addition reaction WO₂Cl₂ + Si₂H₆ → WO(SiH₃O)(SiH₃)Cl₂ in the gas phase by PW6B95-D3(BJ)//ωB97X-D3(BJ) (remark: not checked against measurements) => ΔH_rxn at 298 K -71.2 kJ/mol
gas-phase reaction GaMe2Cl + NH3 → GaMeCl(NH2) + CH4 by PBE0-D3(BJ) (remark: not checked against measurements) => enthalpy of reaction at 298 K -48.8 kJ/mol, entropy of reaction, ΔS_rxn (T = 298 K, P = 1 bar) -7 J/(mol K)
the gas-phase reaction Al(C2H5)2Cp → AlH(C2H5)Cp + C2H4 by ωB97M(2)//PBE0-D3(BJ) (remark: the same calculation in ωB97M-V missed its lab check) => enthalpy of reaction at 298 K 118.9 kJ/mol
gas-phase reaction CH3CH2NHCH3 → CH3CH2NH + CH3 by rev-vdW-DF2//PBE0-D3(BJ) (remark: not checked against measurements) => enthalpy of reaction at 298 K 336.1 kJ/mol
the gas-phase reaction Al(iPr)3 → AlH(iPr)2 + propene by PBE0-D3(BJ) (remark: not checked against measurements) => enthalpy of reaction at 298 K 111.8 kJ/mol, entropy of reaction, ΔS_rxn (T = 298 K, P = 1 bar) 176 J/(mol K)
gas-phase reaction AlH2(NHtBu) → AlH + tBuNH2 by ωB97M-V//PBE0-D3(BJ) (remark: not checked against measurements) => enthalpy of reaction at 298 K 207.4 kJ/mol, G(products) − G(reactants) at 298 K and 1 bar 165 kJ/mol, G(products) − G(reactants) at 500 K and 1 bar 136 kJ/mol, G(products) − G(reactants) at 700 K and 1 bar 107 kJ/mol
the gas-phase addition MoO2F2 + HCHO → Mo(HCOO)(OH)F2 by r2SCAN-D4//ωB97X-D3(BJ) (remark: not checked against measurements) => ΔH_rxn at 298 K 9.5 kJ/mol
gas-phase reaction In(OEt) → In(OH) + C2H4 by ωB97M-V//PBE0-D3(BJ) (remark: not checked against measurements) => enthalpy of reaction at 298 K 50.9 kJ/mol, G(products) − G(reactants) at 298 K and 1 bar 8 kJ/mol, G(products) − G(reactants) at 500 K and 1 bar -24 kJ/mol, G(products) − G(reactants) at 700 K and 1 bar -56 kJ/mol
gas-phase reaction AlH2(NMe2) → AlH3 + MeN=CH2 by PBE0-D3(BJ) (remark: not checked against measurements) => enthalpy of reaction at 298 K 200.8 kJ/mol, entropy of reaction, ΔS_rxn (T = 298 K, P = 1 bar) 155 J/(mol K)
gas-phase reaction Ru(iPr-amd)2(CO)2 + H2 → RuH(iPr-amd)(CO)2 + HiPr-amd, iPr-amd: N,N'-diisopropylacetamidinato by PBE0-D3(BJ) (remark: not checked against measurements) => enthalpy of reaction at 298 K 58.2 kJ/mol, entropy of reaction, ΔS_rxn (T = 298 K, P = 1 bar) 118 J/(mol K)
gas-phase reaction Al(iPr-amd)(C2H5)2 → Al(C2H5)2 + iPr-amd, iPr-amd: N,N'-diisopropylacetamidinate by PBE0-D3(BJ) (remark: not checked against measurements) => enthalpy of reaction at 298 K 496.0 kJ/mol, ΔS_reaction (T = 298 K, P = 1 bar) 218 J/(mol K)
gas-phase reaction Al(CH3O)(CH3)2 → AlH(CH3)2 + HCHO by r2SCAN-D4//PBE0-D3(BJ) (remark: the same calculation in ωB97M-V missed its lab check) => enthalpy of reaction at 298 K 234.1 kJ/mol
the gas-phase ligand exchange SiCl4 + Si2H6 → SiHCl3 + SiH3SiH2Cl by CCSD(T)//ωB97X-D3(BJ) (remark: not checked against measurements) => ΔH_rxn at 298 K 1.4 kJ/mol
gas-phase reaction Al(C2H5)F2 → Al(C2H5)F + F by CCSD(T)//PBE0-D3(BJ) (remark: not checked against measurements) => enthalpy of reaction at 298 K 661.5 kJ/mol
gas-phase reaction Si(OMe)4 + NH3 → Si(NH2)(OMe)3 + MeOH by r2SCAN-D4//PBE0-D3(BJ) (remark: not checked against measurements) => enthalpy of reaction at 298 K 50.4 kJ/mol
gas-phase reaction MoHI3 → MoI2 + HI by PBE0-D3(BJ) (remark: not checked against measurements) => enthalpy of reaction at 298 K 191.7 kJ/mol, entropy of reaction, ΔS_rxn (T = 298 K, P = 1 bar) 153 J/(mol K)
gas-phase reaction TiCp2Me2 + H2O → TiCp2Me(OH) + CH4 by PBE0-D3(BJ) (remark: not checked against measurements) => enthalpy of reaction at 298 K -134.1 kJ/mol, entropy of reaction, ΔS_rxn (T = 298 K, P = 1 bar) -9 J/(mol K)
the gas-phase ligand exchange Ti(N(CH3)2)4 + Al(CH3)3 → Ti(N(CH3)2)3(CH3) + Al(N(CH3)2)(CH3)2 by PBE0-D3(BJ)//ωB97X-D3(BJ) (remark: not checked against measurements) => ΔH_rxn at 298 K 8.8 kJ/mol
gas-phase reaction BiH2(SiH3) → BiH + SiH4 by ωB97M(2)//PBE0-D3(BJ) (remark: not checked against measurements; spin-orbit coupling is treated only roughly) => enthalpy of reaction at 298 K 38.5 kJ/mol
gas-phase reaction Te(NEt2)2 → TeH(NEt2) + EtN=CHMe by r2SCAN-D4//PBE0-D3(BJ) (remark: not checked against measurements) => enthalpy of reaction at 298 K 46.9 kJ/mol
gas-phase reaction Ga(OMe)3 → GaH(OMe)2 + HCHO by ωB97M(2)//PBE0-D3(BJ) (remark: not checked against measurements) => enthalpy of reaction at 298 K 120.1 kJ/mol
the gas-phase reaction Ru(EtCp)(dmpd) + HF → Ru(EtCp)F + Hdmpd, dmpd: 2,4-dimethylpentadienyl by r2SCAN-D4//PBE0-D3(BJ) (remark: not checked against measurements) => enthalpy of reaction at 298 K 157.6 kJ/mol
gas-phase ligand exchange IrCp(CO)2 + Al(CH3)3 → Ir(CH3)(CO)2 + Al(CH3)2Cp by PW6B95-D3(BJ)//ωB97X-D3(BJ) (remark: not checked against measurements) => ΔH_rxn at 298 K 159.5 kJ/mol
gas-phase reaction HfCl4 + SiF(OH)(OSiH3)2 → Hf(OSiF(OSiH3)2)Cl3 + HCl, second reactant: a molecular model of a silanol beside a fluoride; surface modeled: silica by PBE0-D3(BJ)//ωB97X-D3(BJ) (remark: not checked against measurements) => ΔH_rxn at 298 K -8.0 kJ/mol
gas-phase reaction BiH2(NHMe) → BiH + MeNH2 by ωB97M-V//PBE0-D3(BJ) (remark: not checked against measurements; spin-orbit coupling is treated only roughly) => enthalpy of reaction at 298 K -23.6 kJ/mol, G(products) − G(reactants) at 298 K and 1 bar -62 kJ/mol, G(products) − G(reactants) at 500 K and 1 bar -88 kJ/mol, G(products) − G(reactants) at 700 K and 1 bar -113 kJ/mol
gas-phase reaction Al(N(CH3)2)Cl2 → AlHCl2 + CH3NCH2 by r2SCAN+rVV10//PBE0-D3(BJ) (remark: not checked against measurements) => enthalpy of reaction at 298 K 191.5 kJ/mol
gas-phase reaction La(NEtMe)3 → LaH(NEtMe)2 + MeN=CHMe by PBE0-D3(BJ) (remark: not checked against measurements) => enthalpy of reaction at 298 K 177.5 kJ/mol, entropy of reaction, ΔS_rxn (T = 298 K, P = 1 bar) 189 J/(mol K)
gas-phase silylation reaction SiBr₄ + Si₂H₆ → SiH₃SiBr₃ + SiH₃Br by r2SCAN-D4//ωB97X-D3(BJ) (remark: not checked against measurements) => ΔH_rxn at 298 K -11.4 kJ/mol
gas-phase reaction Sc(Me-amd)Cp2 → ScHCp2 + CH3NC(CH3)NCH2, Me-amd: N,N'-dimethylacetamidinate by r2SCAN+rVV10//PBE0-D3(BJ) (remark: not checked against measurements) => enthalpy of reaction at 298 K 337.8 kJ/mol
gas-phase reaction SiBr2(CH3)2 → SiBr(CH3)2 + Br by PBE0-D3(BJ) (remark: not checked against measurements) => enthalpy of reaction at 298 K 394.0 kJ/mol, ΔS_reaction (T = 298 K, P = 1 bar) 146 J/(mol K)
gas-phase reaction Y(OEt)3 + H2O → Y(OH)(OEt)2 + EtOH by CCSD(T)//PBE0-D3(BJ) (remark: not checked against measurements) => enthalpy of reaction at 298 K 8.3 kJ/mol
gas-phase silylation reaction CrO₂Cl₂ + SiH₄ → CrO₂(SiH₃)Cl + HCl by PBE0-D3(BJ)//ωB97X-D3(BJ) (remark: not checked against measurements; a species has a lower, rearranged form) => ΔH_rxn at 298 K 38.5 kJ/mol